DFT results

| Formula | System | Functional | Remark | Result |
|---|---|---|---|---|
| (V_N + H) near the interface of polar-oriented GaN with overlying Si3N4 | 1.4 Å inside GaN from interface 1, Si3N4/GaN on the (0001) Ga face | HSE | one site in one model; the passivant doesn't stay bonded at the defect; the defect moves or rebonds away from this site; its depth differs with its charge; this method missed its lab check | isotropic Ga-69 hyperfine coupling of the atom with the most spin (charge state -1) 2821.8 MHz |
| (V_N + H) near the interface of GaN(0001) with overlying Al2O3 | 1.5 Å inside GaN from interface 1, Al2O3/GaN on the (0001) Ga face | HSE | one site in one model; its depth differs with its charge; this method missed its lab check | isotropic Ga-69 hyperfine coupling of the atom with the most spin (charge state -1) 1932.7 MHz |
| an N vacancy with added F near the interface of HfO2 on GaN(0001) | 1.5 Å into the GaN from interface 1, the Ga face, (0001), of GaN against HfO2 | HSE | one site in one model; this method missed its lab check | isotropic Ga-69 hyperfine coupling of the atom with the most spin (charge state +1) 2282.9 MHz |
| (V_N + O) near the interface of polar-oriented Al0.25Ga0.75N with overlying Si3N4 | 3.9 Å deep in Al0.25Ga0.75N, measured from interface 1, its cation face (0001) adjoining Si3N4 | HSE | one site in one model; this method missed its lab check | isotropic Ga-69 hyperfine coupling of the atom with the most spin (charge state 0) 2841.1 MHz |